Calculated properties

Calculations on the product complex of the gas-phase protolysis Co(Me-amd)2 + HCOOH → Co(Me-amd)(HCOO) + HMe-amd (quartet; HMe-amd: N,N'-dimethylacetamidine, Me-amd: N,N'-dimethylacetamidinate) with ωB97X-D3(BJ) yield a S_rel (298 K, 1 bar, separated reactants as zero) of -157.5 J/(mol K), a sum of Hirshfeld charges on the atoms of the first reactant of 0.27 e and a net spin population (α − β) on the first reactant moiety of 2.91.
Calculations on the etch step Br2(g) → Br (on a further Ge and a further Ge) + Br (on a further H), with the surface's Ge-Ge and Ge-H parted, which frees HBr (the first reaction of Br2 near the Ge-Ge back bond of (*Ge)GeBr3; once the site has reacted with 2 HBr) on Ge(111), with one H on each top Ge atom (1.25 nm² cell) with rev-vdW-DF2//r²SCAN+rVV10 (remark: not checked against measurements) yield an initial-state adsorption energy E_ads (negative values indicate binding) of -0.48 eV and a ΔE from the separated reactants to the product of 0.00 eV.
Calculations on one impact of a neutral 50 eV Ar atom on clean W(110) surface (projectile launched 30° from the normal, aimed to miss one top-layer tungsten atom by 1.73 Å and another by 0.96 Å, 0 K substrate, depths taken from the highest host atom, negative above it) with r²SCAN molecular dynamics (remark: one trajectory, not a mean) yield a change in potential energy ΔU at t = 26.8 fs of 24.83 eV, a change in potential energy ΔU at t = 29.2 fs of 33.30 eV, a change in potential energy ΔU at t = 43 fs of 9.13 eV, a change in potential energy ΔU at t = 57.1 fs of 13.34 eV, a change in potential energy ΔU at t = 77 fs of 14.48 eV and a change in potential energy ΔU at t = 90.1 fs of 13.56 eV.
With B3LYP-D4/C-PCM, we obtain for the third transition state (TS3) in the aqueous hydrolysis of the Si-N bond of the SiF₃-NHSi(OH)₃ cluster model of silicon nitride (3 further explicit waters, in pure water, associative path; at this point: H transfer) a length of the Si–N bond to the leaving group of 1.803 Å and a modulus of the imaginary frequency ωi of 962 cm⁻¹.
Calculations on an O atom (bonded to 4 In at 2.17 to 2.24 Å) in amorphous indium zinc oxide with an atomic In:Zn ratio of 5:1 (defect-free quenched configuration #3) with r²SCAN with semicore states (remark: such values missed their lab check; a learned potential made the glass) yield a ¹⁷O quadrupole coupling C_Q (eQV_zz/h) of 1.62 MHz.
Calculations on Si migration by the vacancy mechanism in TiTaN2 (I41/amd) (an ordered alloy, on N's site, paired with a vacancy of N) with PBEsol on r²SCAN geometries (remark: the same calculation in r2SCAN missed its lab check) yield an activation energy of diffusion at a fixed vacancy concentration of 1.96 eV.
Calculations on the reaction HfI₂* + H* → HfI* + HI* on the Hf/N-terminated HfN(100) surface with RPBE//rev-vdW-DF2 (remark: freeing the products takes more than this barrier; a reactant or product has no intact minimum) yield a transition-state energy relative to the separately adsorbed reactants of 3.05 eV.
With r²SCAN+rVV10, we obtain for a Si dangling bond (backed by two Si and one O) near the interface of Al2O3 on Si(001) (0.6 Å into the Si from interface 1, the upper (001) face of Si against Al2O3, total charge 0, reaction: among the atoms of Si-H + HCl, a step that breaks Si-H and O-H and forms Si-Cl, Al-O and H-H) (remark: one path at one site in one model; a more direct path may be much lower; the products have a lower arrangement; not checked against measurements) a reverse barrier of 0.64 eV.
Calculations on an O atom (neighbours Ga at 1.83 Å (which has 4 O), Ga at 1.95 Å (5 O), In at 2.07 Å (4 O); 2.74 Å from the defect) at an O vacancy (charge +2; the missing O was bonded to 1 In and 2 Ga; nearest metals Ga at 2.2 Å, Ga at 2.4 Å, Ga at 2.8 Å, Ga at 2.8 Å and In at 2.9 Å) in amorphous In-Ga oxide (In:Ga = 1:5) (1 eV broadening, energy scale calibrated to ZnO's measured peak) with LAK with a full core hole on r²SCAN geometries (remark: such values missed their lab check; a learned potential made the glass) yield a photon energy of the 5th of 5 absorption maxima at the oxygen K edge of 546.3 eV.
Calculations on interstitial H near the interface of orthorhombic HfO2(100) on amorphous SiO2 (1.9 Å into the amorphous SiO2 from interface 1, bonded to 1 O at charge +1, bonded to 1 Si at charge -1, Fermi level at the VBM of orthorhombic HfO2, against H2 molecules) with HSE (remark: one site in one model; its depth differs with its charge; not checked against measurements) yield a formation energy (q = -1) of 4.30 eV.
Calculations on the transition state of the gas-phase protolysis GeH(OCH3)3 + CH3OH → Ge(OCH3)4 + H2 (singlet path) with ωB97X-D3(BJ) yield a modulus of the imaginary frequency ω‡ of 1333 cm⁻¹, an additional inter-reactant Ge–H bond distance of 1.96 Å, a Mayer bond order for the additional inter-reactant Ge-H bond of 0.15 and a sum of Hirshfeld charges on the atoms of the first reactant of -0.06 e.
With DD-PBE0 on HSE06 geometries, we obtain for a tungsten substitutional on gallium in monoclinic indium gallium zinc oxide (P2/m) (Ga and Zn ordered in rows, charge +1, spin 1, about Cs symmetry, nucleus: Ga with 5 O at 1.86 to 2.17 Å, 3.36 Å from the atom with the most spin, mean of 2 alike) (remark: the isotropic part lacks core polarization) an A_iso(⁶⁹Ga) of 13.7 MHz and a ⁶⁹Ga anisotropic hyperfine parameter b (A∥ = a + 2b) of 0.59 MHz.
With harmonic transition-state theory on RPBE//rev-vdW-DF2, we obtain for the loss of one H atom from adsorbed CH₃OH to the Ru(0001) surface, leaving CH₃O* and H*, at a chlorine precoverage of 5.9 atoms per nm² (slab cell with a surface area of 1.02 nm²) (remark: any barrier to entering the layer is left out) a log10 of the reactive sticking probability at 300 °C, assuming no blocking by the layer of -10.2.
Calculations on a V_O–N pair near the HfO₂/GaN(0001) heterointerface (0.8 Å into amorphous HfO₂ from interface 1 (Ga face, (0001), of GaN)) with r²SCAN (remark: one site in one model; not checked against measurements) yield an E_bind of N (isolated-atom reference, positive = stable against loss of the atom), same charge -1 with and without the atom of 8.24 eV.
Calculations on an ordered monolayer of the thiol C10H5F17S (R-SH → RS* + ½ H2, R = 1H,1H,2H,2H-perfluorodecyl) on bare WC(0001), ending in W (molecules packed at 2.73 per nm², 1 to a cell) with r²SCAN+rVV10 on rev-vdW-DF2 geometries (remark: not checked against measurements) yield a grafting energy per molecule from the vapour onto the ungrafted surface (favourable when negative) of -3.56 eV and a surface work function prior to functionalisation of 5.15 eV.
With r²SCAN on r²SCAN+rVV10 geometries, we obtain for an O atom (in O3Ru; bonded to Ru, and to Ir of the surface; one of 2 alike) of the adsorbed product of the step RuO4 → RuO3* + O* on clean Ir(111) surface (adsorbate coverage of 0.98 per nm²) (remark: the product may have lower forms) a ground-state partial charge on O from Bader analysis of -0.74 e, a Bader charge on O in the core-hole state, including the charge of the hole of -0.58 e and an extra electrons in the adsorbate's Bader volumes with the core hole relative to the ground state (overestimate of charge transfer) of 0.86.